Simulation summary

* rhombohedral lanthanum aluminum oxide, Sr at the La position: HSE06 (remark: shallow levels aren't counted) maximum stable defect charge q 1 e, lowest stable charge state q_min -1 e